TASK run on Cd5Hg3S7Te in Cm finished: theoretical minimum direct energy gap = 1.356 eV
PBEsol+DMFT run on trigonal Fe2S3 (diiron trisulfide) in P-31c, trigonal finished: largest paramagnetic-state d-shell local moment at long times = 0.649 μB, largest instantaneous d-shell magnetic moment = 1.741 μB, effective mass enhancement = 1.678
DFT (PBEsol) run on cubic Ba2SrScO6 in Fm-3m, cubic, pressurized to 4 GPa finished: atomic volume = 15.8 Å3/atom
hybrid DFT (HSE06) run on tetragonal Y2W in I4/mmm, tetragonal, pressurized to 8 GPa (remark: without LO-TO splitting) finished: highest optical phonon frequency at Γ = 202 cm^-1